DFT results

formula & case & method & remark & result \\
\hline
an O vacancy near the interface of Al-doped HfO2/SiO2 on Si(001) & 0.2 Å into the amorphous HfO2 from interface 3, the second interface of SiO2 with HfO2, total charge 0, reaction: the O vacancy + H2 → 2 H on its cations & r2SCAN+rVV10 + transition-state theory with a kT/h prefactor & one path at one site in one model; may include a change elsewhere in the stack; not checked against measurements & log10 of the zero-point-corrected forward rate per second (at 125 °C) 9.2; log10 of the zero-point-corrected forward rate per second (at 400 °C) 10.9; log10 of the zero-point-corrected reverse rate per second (at 125 °C) 9.8; log10 of the zero-point-corrected reverse rate per second (at 400 °C) 11.3 \\
regular O atom near the interface of SiO2 on 4H-SiC(1-100) & 1.2 Å into the amorphous SiO2 from interface 2, total charge +1, reaction: H in a bond of the channel → H on the interface's O & r2SCAN + transition-state theory with a kT/h prefactor & one path at one site in one model; not checked against measurements & log10 of the zero-point-corrected forward rate per second (at 125 °C) -2.8; log10 of the zero-point-corrected forward rate per second (at 400 °C) 3.8; log10 of the zero-point-corrected reverse rate per second (at 125 °C) -11.7; log10 of the zero-point-corrected reverse rate per second (at 400 °C) -1.4 \\
near-interface Si dangling bond with two Si and one Ge back-bonds at SiO$_2$ on Si-strained Si$_{0.5}$Ge$_{0.5}$(001) & 0.8 Å into the Si0.5Ge0.5 from interface 2, total charge 0, reaction: Si• + HCl → Si-Cl + H & HSE06 + transition-state theory with a kT/h prefactor & one path at one site in one model; a route with other bond changes is lower; the released atom ends up bonded, not free; not checked against measurements & log10 of the zero-point-corrected forward rate per second (at 125 °C) 8.7; log10 of the zero-point-corrected forward rate per second (at 400 °C) 10.6; log10 of the zero-point-corrected reverse rate per second (at 125 °C) -3.4; log10 of the zero-point-corrected reverse rate per second (at 400 °C) 3.5 \\
Ge-centred dangling bond with O₂Ge back-bonds near the interface of GeO$_2$ on Ge(001), model #2 & 1.1 Å into the amorphous GeO2 from interface 1, total charge 0, reaction: Ge-H + H2O → Ge-OH + H2 & HSE06 + transition-state theory with a kT/h prefactor & one path at one site in one model; an end point may not be fully relaxed; more than one step, with one saddle converged; not checked against measurements & log10 of the zero-point-corrected forward rate per second (at 125 °C) -2.2; log10 of the zero-point-corrected forward rate per second (at 400 °C) 4.2 \\
regular O atom near the interface of SiO2 on Si0.75Ge0.25(001) strained to Si & 0.3 Å into the Si0.75Ge0.25 from interface 1, total charge +1, reaction: H in a bond of the channel → H on the interface's O & HISS + transition-state theory with a kT/h prefactor & one path at one site in one model; more than one step, with one saddle converged; not checked against measurements & log10 of the zero-point-corrected forward rate per second (at 125 °C) -9.7; log10 of the zero-point-corrected forward rate per second (at 400 °C) -0.2; log10 of the zero-point-corrected reverse rate per second (at 125 °C) -6.0; log10 of the zero-point-corrected reverse rate per second (at 400 °C) 2.0 \\
a Si dangling bond (backed by three O) near the interface of SiO2 on Si(110) & 4.3 Å into the amorphous SiO2 from interface 2, total charge 0, reaction: Si-H + HF → Si-F + H2 & RPBE + transition-state theory with a kT/h prefactor & one path at one site in one model; the reactants have a lower arrangement; not checked against measurements & log10 of the zero-point-corrected forward rate per second (at 125 °C) -0.5; log10 of the zero-point-corrected forward rate per second (at 400 °C) 5.2 \\